Computed values

r²SCAN+rVV10 gives hafnium molybdate [P-3m1] (-3.6% biaxial strain in the (0001) plane) a calculated band gap Eg of 3.70 eV.

HSEsol gives Cu2TlGaSe4 [I-42m] a calculated band gap Eg of 0.31 eV.